First-principles data

(11-20) Zn2AuInO4 surface [P6_3/mmc, No. 194]
functional: DFT (r2SCAN)
E_surf: 1.10 J m⁻²

(100) MnPdPt2 surface [P4/mmm, No. 123]
functional: DFT (r2SCAN)
E_surf: 1.98 J m⁻²

(001) TiPdAu3 surface [Cm, No. 8]
functional: DFT (r2SCAN)
E_surf: 1.59 J m⁻²

(21-30) VWFe6 surface [P-6m2, No. 187]
functional: DFT (r2SCAN)
E_surf: 2.43 J m⁻²

(0001) InAlTe2 surface [R3m, No. 160]
functional: r²SCAN+rVV10
E_surf: 0.13 J m⁻²

(0001) MgV2B6 surface [P6_3/mmc, No. 194]
functional: DFT-PBEsol
E_surf: 3.60 J m⁻²

(103) YMnCoSi2 surface [P4/nmm, No. 129]
functional: DFT (r2SCAN)
E_surf: 1.56 J m⁻²

(001) MnRhAl surface [P4/mmm, No. 123]
functional: DFT (r2SCAN)
E_surf: 1.71 J m⁻²

Ni6Ga3GeAs2 [Pmn21], (301) surface, no spin
functional: DFT (r2SCAN)
E_surf: 1.28 J m⁻²

As2O3F4 [C2/c], (110) surface
functional: DFT (r2SCAN)
E_surf: 0.07 J m⁻²

(11-20) Hf3O surface [R-3c, No. 167]
functional: DFT (r2SCAN)
E_surf: 2.10 J m⁻²

(110) Cs4SnTe4 surface [I-42m, No. 121]
functional: r²SCAN+rVV10
E_surf: 0.26 J m⁻²

Cs4(CN)I3 [Cm], (010) surface
functional: DFT (r2SCAN)
E_surf: 0.13 J m⁻²

hexagonal Mn3Ge [P63/mmc], (10-10) surface
functional: DFT (r2SCAN)
E_surf: 1.14 J m⁻²

ZnPtS2 [P42/mmc], (100) surface
functional: DFT (r2SCAN)
E_surf: 0.84 J m⁻²

Co2Rh [I4/mmm], (213) surface
functional: DFT (r2SCAN)
E_surf: 2.55 J m⁻²

(210) YSiO2N surface [Pnma, No. 62]
functional: DFT (r2SCAN)
E_surf: 1.20 J m⁻²

(40-1) CuZnGaS3 surface [P2_1, No. 4]
functional: DFT (r2SCAN)
E_surf: 0.53 J m⁻²

Fe4In2O9 [P-3c1], (0001) surface
functional: DFT (r2SCAN)
E_surf: 0.97 J m⁻²

ZrGeSiO6 [P312], (11-20) surface
functional: DFT (r2SCAN)
E_surf: 1.50 J m⁻²

(010) BaNdAgTe3 surface [Cmcm, No. 63]
functional: r²SCAN+rVV10
E_surf: 0.57 J m⁻²

Mg9Sb4As2 [C2/m], (20-1) surface
functional: r²SCAN+rVV10
E_surf: 0.59 J m⁻²

Ba3B19O7 [C2], (100) surface
functional: DFT (r2SCAN)
E_surf: 0.59 J m⁻²

(111) Mn2HgSn surface [C2/m, No. 12]
functional: r²SCAN+rVV10
E_surf: 1.02 J m⁻²